{"compound": "Bi2 Ru1", "space_group": "Fm-3m", "method": "HSE", "calculated E_gap [eV]": 0.00}
{"compound": "Cu3 Na1 Se2", "space_group": "R-3m", "system": "constrained to the NaCu₃Te₂ lattice", "method": "HSE", "calculated E_gap [eV]": 0.63}
{"compound": "C₄H₁₂I₂CuN₂₀", "space_group": "P4nc", "method": "PBEsol+D3(BJ)", "calculated E_gap [eV]": 0.46}
{"compound": "In2AlBAs4", "space_group": "Amm2", "method": "GGA-PBEsol", "calculated E_gap [eV]": 0.00}
{"compound": "Tl2Te5", "space_group": "C2/m", "method": "HSE", "remark": "doubtful", "calculated E_gap [eV]": 0.34}
{"compound": "Mg1 O3 Sn1", "space_group": "P4/mbm", "expt.": "Mg1 O3 Sn1 (phase not stated): optical gap = 3.38 eV (film, direct allowed, spray-deposited from 1:1 Mg:Sn solution, annealed at 500 C, Tauc plot)", "method": "GGA-PBEsol", "calculated E_gap [eV]": 1.54}
{"compound": "C10Cl4N4S4", "space_group": "P21/c", "method": "r²SCAN+D3(BJ)", "calculated E_gap [eV]": 1.86}
{"compound": "FeSiO3", "space_group": "Pmma", "method": "HSE", "calculated E_gap [eV]": 3.13}
{"compound": "beta-ZrSi", "space_group": "Cmcm", "system": "uniaxial strain ε = -2% along [001]", "expt.": "unstrained ZrSi (B27, Pnma): band gap = 0 eV (metallic, no gap)", "method": "HISS", "calculated E_gap [eV]": 0.00}
{"compound": "Fe2 Mn4 Pb1 Sn1", "space_group": "P-4m2", "method": "PBEsol+DMFT", "remark": "not the ground state", "calculated E_gap [eV]": 0.00}
{"compound": "Al1 In2 Sb3", "space_group": "I4/mmm", "system": "uniaxial strain ε = +1.5% along [110]", "method": "HSE", "calculated E_gap [eV]": 0.00}
{"compound": "TiNbNi2Cd2", "space_group": "P-3m1", "method": "LDA", "calculated E_gap [eV]": 0.00}
{"compound": "Ag2 Ba1 Mg2 Sr1", "space_group": "Cmmm", "method": "r²SCAN", "calculated E_gap [eV]": 0.00}
{"compound": "cubic BaFeO3", "space_group": "Pm-3m", "system": "-1.2% uniaxial strain along [001]", "method": "PBEsol+DMFT", "calculated E_gap [eV]": 0.00}
{"compound": "B27 TiSi", "expt.": "band gap = 0 eV (metallic, no gap)", "method": "rMS-RPBEl", "calculated E_gap [eV]": 0.00}
{"compound": "ScPS2", "space_group": "C2/c", "method": "r²SCAN", "calculated E_gap [eV]": 0.00}
{"compound": "Mg2 O4 Ti1", "space_group": "Imma", "system": "under 4 GPa", "method": "HSE", "calculated E_gap [eV]": 5.20}
{"compound": "Al2 In3 P3 Sb2", "space_group": "Imm2", "system": "uniaxial strain ε = +0.5% along [100]", "method": "GGA-PBEsol", "calculated E_gap [eV]": 0.45}
{"compound": "Al7 As2 Sb5", "space_group": "R3m", "system": "(0001) in-plane biaxial strain of -1%", "method": "TPSSh", "calculated E_gap [eV]": 1.29}
{"compound": "Co7 Ir1", "space_group": "P4/mmm", "method": "r²SCAN", "calculated E_gap [eV]": 0.00}
{"compound": "In1 Ir1 Rh6", "space_group": "P4/mmm", "system": "uniaxially strained by +3% along [001], zero transverse strain", "method": "HSE", "calculated E_gap [eV]": 0.00}
{"compound": "Nb1 O8 Ta1 Y2", "space_group": "P-1", "method": "HSE", "calculated E_gap [eV]": 5.13}
{"compound": "HfSe3", "space_group": "P21/m", "system": "-3% biaxial strain in the (001) plane", "expt.": "unstrained HfSe3 (ZrSe3 type, P21/m): optical gap = 1.02 eV (diffuse reflectance spectroscopy)", "method": "HSE06+D3(BJ)", "remark": "doubtful", "calculated E_gap [eV]": 0.42}
{"compound": "Ca2 O4 Ti1", "space_group": "I4/mmm", "method": "DD-RSH-CAM", "calculated E_gap [eV]": 4.68}
{"compound": "Cl3 Pb1 Rb1", "space_group": "R-3", "method": "HSE", "calculated E_gap [eV]": 4.65}
{"compound": "orthorhombic CaVO₃", "space_group": "Pnma", "system": "under 8 GPa", "method": "GGA-PBEsol", "calculated E_gap [eV]": 0.00}
{"compound": "MnP-type MoAs", "space_group": "Pnma", "system": "-0.75% uniaxial strain along [010]", "method": "AM05", "calculated E_gap [eV]": 0.00}
{"compound": "Co1 Cu1 Ni2 Sn4", "space_group": "P-3m1", "system": "constrained to the Ni₂AuCuSn₄ lattice", "method": "HSE", "calculated E_gap [eV]": 0.00}
{"compound": "Al2 Ba1 O8 Sn2", "space_group": "P-3", "method": "HSE", "calculated E_gap [eV]": 4.49}
{"compound": "Be1 Se1", "space_group": "P-3m1", "expt.": "Be1 Se1 (F-43m): band gap = 4.2 eV", "method": "HSE06+D3", "calculated E_gap [eV]": 3.78}
{"compound": "Al4 As3 B2 N2 P1", "space_group": "P1", "system": "under 15 GPa", "method": "evGW0@r²SCAN", "remark": "doubtful", "calculated E_gap [eV]": 0.70}
{"compound": "Co2NiAl", "space_group": "P4/mmm", "method": "HSEsol", "calculated E_gap [eV]": 0.00}